DFT results

DFT (r2SCAN) run on WS2, sheet finished: calculated band gap E_g = 2.0 eV
DFT-LDA run on NbN (I41md) (remark: doubtful: the gap is so narrow that the bands may be inverted) finished: directionally averaged hole effective mass (harmonic mean) = 0.855 m0
DFT (PBEsol) run on ordered K0.5Li0.5TaO3 (R3) (remark: doubtful) finished: directionally averaged hole effective mass (harmonic mean) = 1.899 m0
DFT (r2SCAN) run on ordered Hf0.25Zr0.25Ti0.5Si0.5Ge0.5 (Pm), 1/1 superlattice finished: average volume per atom = 17 Å3/atom
DFT (PBEsol) run on Co2NiIrAl4 (P4/mmm), 1 + 1 superlattice finished: average volume per atom = 12 Å3/atom
r²SCAN+D3(BJ) run on InTe, sheet finished: E_vac − E_CBM = 3.8 eV
DFT (PBEsol) run on Co2AgPd (P-6m2), 1 + 1 superlattice finished: average volume per atom = 13 Å3/atom
optB88-vdW run on AlCNi3 (Pm-3m) finished: average DOS within approximately ±0.4 eV of the Fermi level = 0.451 states/eV per atom
DFT (PBE) run on MnFeCo (I4mm) (remark: doubtful: the cells may be in different spin or electronic states, so their differences needn't come from the stated change) finished: density = 8.652 g/cc, average nearest-neighbor distance = 2.465 Å, unit-cell edge length a = 2.469 Å, cell length c = 10.69 Å
HSEsol run on GeSb2Se4, atomically thin sheet (remark: doubtful) finished: IP = 5.2 eV
DFT-LDA run on CoNiCu2 (P3m1) finished: net magnetization = 0.5 μB/atom
DFT (PBEsol) run on InAlGaN3 (Pmm2), 1/1 superlattice finished: conduction-band effective mass = 0.15 m0
DFT (PBE) run on ordered Mo0.5W0.5GeSi (P4mm), 2/2 superlattice finished: average volume per atom = 15 Å3/atom
DFT (PBEsol) run on Fe2MnCoPd2Ni2 (Pmmm), 1 + 1 superlattice finished: average volume per atom = 12 Å3/atom
DFT (PBEsol) run on LaLu2AlO6 (R3) finished: average volume per atom = 13 Å3/atom
PET-OMat-S (machine-learned potential) run on HfScN2 (P4/nmm), 2 + 2 superlattice finished: average volume per atom = 12 Å3/atom
LAK run on GaSe, atomically thin sheet, 180°-twisted bilayer, Se-on-Se stacking finished: E_vac − E_CBM = 3.4 eV
r²SCAN+rVV10 run on Cr2Se2Te, sheet, two layers, parallel, Te over a deeper Se (remark: doubtful) finished: E_vac − E_F = 5.6 eV
DFT-LDA run on Bi2Se2Te, sheet, two layers, parallel, Se over Te finished: IP = 5.8 eV
DFT (PBEsol) run on HfZrCN (P3m1), 1/1 superlattice finished: average DOS within approximately ±0.4 eV of the Fermi level = 0.326 states/eV per atom
DFT (PBE) run on ordered Ta0.5Nb0.5N (Imm2), 1/1 superlattice finished: average volume per atom = 11 Å3/atom
SevenNet-0 (machine-learned potential) run on Ta2NbVC2 (P3m1), 1/1 superlattice finished: G_H = 66.60 GPa, polycrystalline Young's modulus (Hill) = 179.6 GPa, C11 = 305.2 GPa, C12 = 132.1 GPa, C13 = 148.6 GPa, C33 = 310.6 GPa
GFN1-xTB (tight binding) run on Al2InGaP2As2 (R3m), 1 + 1 superlattice finished: average volume per atom = 23 Å3/atom
DFT (PBEsol) run on Pd2Cu2InSnBi2 (P3m1), 2/2 superlattice finished: calculated band gap E_g = 0.0 eV
PBE+D3(BJ) run on BiSbSTe2, sheet, two layers, parallel, Te over Sb finished: interlayer binding energy of the bilayer = 0.383 J/m²
DFT (PBE) run on PdPtNi2Zn4 (Pmmm), 1/1 superlattice finished: formation enthalpy = -0.4 eV atom⁻¹
PBE+D3(BJ) run on TlGaSeTe, sheet, two layers, turned 180°, Te over Se finished: unit-cell edge length a = 4.061 Å, average nearest-neighbor distance = 2.655 Å, z_max − z_min of the atomic positions = 14.42 Å, center-to-center interlayer distance = 9.117 Å
RPBE run on HgPbMg2Se4 (P3m1), 1 + 1 superlattice finished: directionally averaged hole effective mass (harmonic mean) = 0.316 m0
hybrid DFT (HSE06) run on ScBN2 (P3m1) finished: calculated band gap E_g = 3.2 eV
DFT (PBEsol) run on ordered Hf1.5Zr1.5CN (R3), 2/2 superlattice finished: average volume per atom = 14 Å3/atom
TPSS run on ordered Cd0.25Mg0.75Se (Cm) finished: average volume per atom = 27 Å3/atom
SevenNet-l3i5 (machine-learned potential) run on TiSnSe4 (P2221), 2 + 2 superlattice finished: formation enthalpy = -0.6 eV atom⁻¹